At the DFT (r2SCAN) level, Ge migration by the interstitial mechanism in TiC (Fm-3m) shows a Bader charge on Ge at the saddle point of 0.67 e, a Ge magnetic moment at the saddle point of 0 μB, a transition-state relaxation volume of 22.5 Å3, a nearest germanium-carbon distance at the transition state of 1.80 Å and a nearest germanium-titanium distance at the transition state of 2.14 Å.